{"formula": "the reaction BBr* → B* + Br* on Mo(111)", "xc": "harmonic transition-state theory on rev-vdW-DF2", "remark": "this method missed its lab check on barriers; no saddle, as the path falls straight to the products; a reactant or product has no intact minimum", "log10 of the backward rate constant in site⁻¹ s⁻¹ at 300 °C and unit coverages": -34.0}
{"formula": "surface dissociation step CH₃N* + * → CH₃* + N* on Si/Ti-terminated Ti₅Si₃(0001)", "xc": "harmonic transition-state theory on rev-vdW-DF2", "remark": "this method missed its lab check on barriers; the program warned about an electronic state; an adsorbed atom has sunk below the surface", "log10 of the backward rate constant in site⁻¹ s⁻¹ at 300 °C and unit coverages": -23.4}
{"formula": "reaction SiH2I2* → SiH2I* + I* on Si-terminated IrSi(011) (axes b < a < c) precovered with 4.4 PF3 per nm²", "case": "supercell area of 1.57 nm²", "xc": "harmonic transition-state theory on r²SCAN+rVV10//rev-vdW-DF2", "remark": "the same calculation in rev-vdW-DF2 missed its lab check on clean surfaces' barriers; an adsorbed state may be short-lived", "log10 of the backward rate constant in site⁻¹ s⁻¹ at 300 °C and unit coverages": -2.4}
{"formula": "reaction Al(EtCp)I2* → AlI2* + (EtCp)* on Al/Ir-terminated IrAl(110)", "xc": "harmonic transition-state theory on optB88-vdW//rev-vdW-DF2", "remark": "the same calculation in rev-vdW-DF2 missed its lab check on barriers; further bonds break past the saddle", "log10 of the backward rate constant in site⁻¹ s⁻¹ at 300 °C and unit coverages": 7.3}
{"formula": "reaction Si₂H₆* → 2 SiH₃* on Si-terminated NiSi₂(111) precovered with 15.6 Ni per nm²", "case": "supercell area of 1.15 nm²", "xc": "harmonic transition-state theory on rev-vdW-DF2", "remark": "this method missed its lab check on clean surfaces' barriers; the surface itself rearranges", "log10 of the backward rate constant in site⁻¹ s⁻¹ at 300 °C and unit coverages": 1.9, "log10 of the reactive sticking coefficient at 300 °C": 0.0}
{"formula": "SiH₂I₂* → SiHI₂* + H* on I-precovered, Si-terminated TaSi₂(101̄2) (6.5 I/nm²)", "case": "supercell area of 1.53 nm²", "xc": "harmonic transition-state theory on r²SCAN+rVV10//rev-vdW-DF2", "remark": "the same calculation in rev-vdW-DF2 missed its lab check on clean surfaces' barriers; the surface itself rearranges; the layer rearranges into a higher form than its reference, and a lower one may exist; the barrier may be far too high, as the path may not begin at the reactant's lowest pose; the search may have missed a lower arrangement of the layer; a lower path, on which other bonds change too, may exist", "log10 of the backward rate constant in site⁻¹ s⁻¹ at 300 °C and unit coverages": -1.4}
{"formula": "CO₂* → CO* + O* over Ir(111) with a CO precoverage of 3.9 per nm²", "case": "supercell area of 1.03 nm²", "xc": "harmonic transition-state theory on RPBE//rev-vdW-DF2", "log10 of the backward rate constant in site⁻¹ s⁻¹ at 300 °C and unit coverages": 1.3, "log10 of the reactive sticking coefficient at 300 °C, neglecting site blocking by the layer": -16.3}
{"formula": "reaction RuO(cymene)* → Ru(cymene)* + O* on Ru(10-11)", "case": "cymene: p-cymene", "xc": "harmonic transition-state theory on rev-vdW-DF2", "remark": "this method missed its lab check on barriers", "log10 of the backward rate constant in site⁻¹ s⁻¹ at 300 °C and unit coverages": 6.8}